DFT results

Compound & Space group & Functional & Result \\
\hline
Zr5Ta & Cm & r2SCAN meta-GGA & ε′(633 nm) -3.3; ε2 at 633 nm 19 \\
HgGa2Cl8 & C2/m & HSE06 hybrid DFT & computed min. direct gap 4.03 eV; computed SOC-corrected band gap 4.00 eV; computed smallest direct gap including spin–orbit coupling (SOC) 4.00 eV \\
RhRuHfMg & F-43m & r2SCAN meta-GGA & density of states at the Fermi energy including spin-orbit interaction 0.56 per eV per atom; spin-orbit-corrected cohesive energy E_coh 5.43 eV per atom \\
HgIn3Br3 & R-3 & r2SCAN+rVV10 & distance to the convex hull 60 meV/atom; cohesive energy of the solid 2.45 eV per atom; mass per unit volume 5.73 g/cm^3; E_form (SOC) -0.564 eV per atom \\
Ga6Nb10C & P-31m & r2SCAN meta-GGA & D(EF) 0.61 per eV per atom \\
AuYSb & P3m1 & r2SCAN+rVV10 & Y 4d partial density of states at the Fermi level per eV per Y atom 0.81; Au 5d partial density of states at the Fermi level per eV per Au atom 0.086; Sb 5s partial density of states at the Fermi level per eV per Sb atom 0.011; Sb 5p partial density of states at the Fermi level per eV per Sb atom 0.24 \\
Al5SrBa4Ge & P-6m2 & r2SCAN meta-GGA & ε2 at 0.5 eV excluding the intraband (Drude) term 13; ε2 at 0.75 eV excluding the intraband (Drude) term 17; ε2 at 1 eV excluding the intraband (Drude) term 30; ε2 at 1.25 eV excluding the intraband (Drude) term 27; ε2 at 1.5 eV excluding the intraband (Drude) term 23; ε2 at 2 eV excluding the intraband (Drude) term 21 \\
SnRbPS4 & P21/m & r2SCAN+rVV10 & me* along a 0.54 m_e; electron mass parallel to the b-axis 0.61 m_e; out-of-plane (⊥ ab) electron effective mass m* 1.0 m_e \\